DFT results

According to RPBE//r2SCAN+rVV10, the reaction O-SiH(NMe2)2* + OH → O-Si(NMe2)2(OH)* + H (ligand's substitution by a radical; following O-H* + SiH(NMe2)3 → O-SiH(NMe2)2* + HNMe2; the grafted Si is bonded to one O of the surface) on hydroxylated (101) surface of α-cristobalite SiO₂, 4.9 OH nm⁻², all single silanols (1.63 nm² supercell) (remark: not checked against measurements; a higher saddle may lie on the way; depends on whether the radical takes a hydrogen bond; the surface has already gained unpaired spins) has an activation energy with respect to the adsorbed reactant of 0.03 eV.
According to HSE06-D3(BJ)//r2SCAN+rVV10 with a ωB97M-V cluster correction, the etch step (*N)3Si(NH2) + HF(g) + HF(g) → (*N)2SiF(NH2) + *NH + HF(g) (HF breaking the Si-N back bond, with a second HF as the proton's relay) on β-Si₃N₄(10-10) with surface group densities of 4.5 nm⁻² for NH₂ and 4.5 nm⁻² for NH (cell area 1.32 nm²) (remark: r2SCAN+rVV10 missed its lab check on barriers; a higher saddle may lie on the way; a lower adsorbed state, with the proton already passed, may exist; a lower path may exist; a proton is already shared or passed in the adsorbed state; the saddle covers only a later part of the step) has a reaction barrier measured from the adsorbed initial state of 2.01 eV.
According to rev-vdW-DF2//r2SCAN+rVV10, the reaction BuCCH → C6H10* (in which its C bonds to the surface's N; BuCCH = 1-hexyne) on clean (100) surface of TiN (surface cell area 1.16 nm²) (remark: r2SCAN+rVV10 missed its lab check on barriers) has an energy barrier with respect to the adsorbed state of 0.72 eV and an E_TS relative to the separated reactants of -0.07 eV.
At the optB88-vdW//r2SCAN+rVV10 level, the reaction O-H* + Ru(chd)(CO)3 → O-Ru(CO)3(chd·H)* (Ru(chd)(CO)3 = tricarbonyl(1,3-cyclohexadiene)ruthenium) on a-HfO₂ (6.7 OH/nm²) (surface cell area 1.19 nm²) (remark: r2SCAN+rVV10 missed its lab check on barriers; a lower path may exist; one patch of a glass that a learned potential made) shows an energy barrier with respect to the adsorbed state of 2.16 eV and an E_TS relative to the separated reactants of 1.02 eV.
At the optB88-vdW//r2SCAN+rVV10 level, the reaction O-H* + Ru(EtCp)(NC4H4) → O-Ru(EtCp)* + pyrrole (Ru(EtCp)(NC4H4) = (ethylcyclopentadienyl)(pyrrolyl)ruthenium) on a-TiO₂ (4.1 OH/nm²) (surface cell area 1.46 nm²) (remark: r2SCAN+rVV10 missed its lab check on barriers; one patch of a glass that a learned potential made) shows an energy barrier with respect to the adsorbed state of 0.83 eV and an E_TS relative to the separated reactants of -1.02 eV.
According to r2SCAN+rVV10, the reaction MoF6 → MoF5* + F* at a full inhibitor layer of acetic acid (bound by AcOH → C2H3O2* + ½ H2; 7.4 per nm²), less one molecule per cell, on clean tungsten (110) surface (surface cell area 1.48 nm²) (remark: not checked against measurements; the adsorbed precursor is ionized, so this holds only at about one per cell) has an energy barrier with respect to the adsorbed state of 1.03 eV.
At the ωB97M-V//r2SCAN+rVV10 level, the reaction Si3H8(g) + H* → SiH3* + Si2H6(g) (exchange with a surface group; the molecule's Si atom gives one of its own H atoms to the leaving group, and takes the surface's) at a surface Si atom on H-terminated Si(001)-(2×1) under +3.0% in-plane strain (2.51 nm² supercell) (remark: not checked against measurements) shows an activation energy with respect to the adsorbed reactant of 1.91 eV, an E_TS relative to separated reactants of 1.27 eV, an E_a,rev (from adsorbed products) of 1.89 eV and an overall activation energy, largest rise from any state to a later one, with desorption included of 1.91 eV.
According to HSE06-D3(BJ)//r2SCAN+rVV10, the etch step (*Si)2SiF2 + HF(g) → (*Si)SiF3 + *SiH (HF breaking the Si-Si back bond; once the site has reacted with 1 F2) on Si₀.₅Ge₀.₅(100)(2×1) with two F per dimer (one on each atom) (1.22 nm² surface cell, reaction at Si breaking its 2.34 Å bond, initial-state bond distances 1.59 Å (F), 1.59 Å (F), 2.33 Å (Si) and 2.34 Å (Si)) (remark: r2SCAN+rVV10 missed its lab check on barriers; one random arrangement of the alloy) has a reaction barrier measured from the adsorbed initial state of 1.62 eV, a TS energy relative to isolated reactants of 1.22 eV and a back-reaction barrier of 2.27 eV.
At the HSE06-D3(BJ)//r2SCAN+rVV10 level, the reaction O-H* + O-SiH2Cl* → (O)2SiH2* + HCl (later ligand exchange; following O-H* + SiH2Cl2 → O-SiH2Cl* + HCl; the grafted Si is bonded to one O of the surface) on hydroxyl-covered α-Al₂O₃(0001) surface bearing 15.3 bridging OH groups nm⁻² (1.37 nm² supercell) (remark: r2SCAN+rVV10 missed its lab check on barriers) shows an activation energy of 0.47 eV, an E_a,rev (from an intermediate) of 0.19 eV and an overall activation energy, largest rise from any state to a later one, with desorption included of 0.80 eV.
At the r2SCAN+rVV10 level, the reaction Si2H6(g) → SiH3* + SiH3* (dissociative adsorption; the two halves go to the two atoms of one dimer) at whichever two nearby dimer atoms give the lowest path (bare Ge and bare Ge) on clean Ge(001)-2×1 with −1.5% in-plane biaxial strain (2.48 nm² supercell) (remark: this method missed its lab check on barriers) shows an activation energy with respect to the adsorbed reactant of 0.94 eV, an E_TS relative to separated reactants of 0.41 eV, a reverse barrier height E_b,rev of 2.37 eV and an overall activation energy, largest rise from any state to a later one of 0.94 eV.
At the rev-vdW-DF2//r2SCAN+rVV10 level, the reaction CH3* + H* → CH4(g) (recombinative desorption) at two neighbouring top atoms (Ga-CH3 and Ga-H) on otherwise hydrogen-covered (0001) face of GaN subjected to −1.5% strain parallel to the surface (0.75 ML H coverage, 1.02 nm² surface cell) (remark: r2SCAN+rVV10 missed its lab check on barriers) shows an activation energy of 2.32 eV and an E_a,rev (from adsorbed products) of 0.53 eV.
At the RPBE//r2SCAN+rVV10 level, the reaction Ta(NMe2)5 → Ta(NMe2)4* + NMe2* (Ta(NMe2)5 = pentakis(dimethylamido)tantalum) on clean ruthenium (0001) surface (surface cell area 1.01 nm²) (remark: r2SCAN+rVV10 missed its lab check on barriers; crowded by its periodic images) shows an energy barrier with respect to the adsorbed state of 0.07 eV and an E_TS relative to the separated reactants of 2.53 eV.
According to RPBE//r2SCAN+rVV10, the reaction H2 → H* + H* on Co(0001), with a full layer of H in fcc hollows (0.84 nm² cell) (remark: r2SCAN+rVV10 missed its lab check on barriers) has an energy barrier with respect to the adsorbed state of 1.59 eV and an E_TS relative to the separated reactants of 1.61 eV.
According to ωB97M-V//r2SCAN+rVV10, the reaction O-H* + HfCl4 → O-HfCl3* + HCl (first ligand exchange) on 4H-SiC(0001), with one OH on each top Si atom (0.98 nm² supercell) (remark: r2SCAN+rVV10 missed its lab check on barriers; on the hexagonally stacked one of this polytype's two terraces) has an activation energy with respect to the adsorbed reactant of 0.42 eV, an E_TS relative to separated reactants of -0.86 eV, an E_a,rev (from adsorbed products) of 0.72 eV and an overall activation energy, largest rise from any state to a later one, with desorption included of 0.42 eV.
At the r2SCAN+rVV10 level, the etch step *CuCl + *Cl → CuCl2(g) (the Cu is an adatom, and takes Cl from the terrace) on Cu(100) with 1.0×10¹⁴ Cl/cm² on its terrace (1.01 nm² supercell) (remark: not checked against measurements; a higher saddle may lie on the way) shows an activation energy of 0.18 eV and a reverse activation barrier relative to the adsorbed products of 0.13 eV.
According to RPBE//r2SCAN+rVV10, the reaction nPrCOOH → C4H7O2* + H* (by C-H scission; nPrCOOH = butanoic acid) on clean molybdenum (110) surface (surface cell area 1.12 nm²) (remark: r2SCAN+rVV10 missed its lab check on barriers) has an energy barrier with respect to the adsorbed state of 0.74 eV and an E_TS relative to the separated reactants of 0.35 eV.